Compound  System  Theory  Remark  Result
hydrogenated amorphous silicon carbonitride (SiCN:H) with 39% H (modelled as Si36N22C28H54)  reaction Si-CH3 + H2S → Si-SH + CH4 of one molecule with one Si-CH3 bond, at one 1.85 Å bond picked as typical, with the attacked Si bonded to 1 H, 2 N and 1 C, and the leaving C to 3 H and 1 Si at angles of 110°, 111° and 111° to the bond, before the molecule comes  r2SCAN+rVV10  the glass is a bond-switching model  Bader charge on Si at the site of attack 2.93 e; QTAIM charge of the leaving C atom -0.78 e
carbon-doped oxide (SiCOH) with two CH3 for every three Si (amorphous Si27C18O45H54 model)  reaction Si-O + HF → Si-F + H-O of one molecule with one Si-O bond, at one 1.61 Å bond picked as typical, with the attacked Si bonded to 4 O, and the leaving O to 2 Si at an angle of 145° to the bond, before the molecule comes  r2SCAN+rVV10  the glass is a bond-switching model  Bader charge on Si at the site of attack 3.27 e; QTAIM charge of the leaving O atom -1.64 e